Simulation summary

crystal  space group  system  theory  result
VCrPt2  P4/mmm, no. 123  (2,2) superlattice  MACE-MPA-0 (machine-learned potential)  volume 14 Å³ per atom
Hf4AgHgN2  P-3m1, no. 164  (2,2) superlattice  DFT (PBEsol)  electronic density of states near the Fermi level (within about 0.4 eV) 0.454 states/eV per atom
BiNbO4  Cmc21, no. 36  -  HSE06 hybrid DFT  median optical excitation energy 7.589 eV
ordered SrNiCuSi0.5Ge0.5  P3m1, no. 156  (2,2) superlattice  r2SCAN meta-GGA  calculated density 5.601 g/cm3; average nearest-neighbor distance 2.541 Å; unit-cell parameter a 4.106 Å; c lattice constant 21.13 Å; average distance between Si and its 6 nearest neighbours 2.399 Å; average distance between Ge and its 6 nearest neighbours 2.406 Å